Calculated properties

Calculations on gaseous PH2(NCO) (name: (isocyanato)phosphine) with ωB97X-D3(BJ) yield a center-to-ligand P-H separation of 1.416 Å, a P–N separation of 1.712 Å, a bond angle ∠(H–P–H) of 93 degrees and a H–P–N angle of 97 degrees.
With RPBE on r2SCAN geometries, we obtain for Mg_Ti substitutional defect in amorphous TiSi (averaged over the different sites) (remark: not checked against measurements; a learned potential made the glass) a substitution energy with bulk Mg and bulk Ti as reference states of 1.24 eV.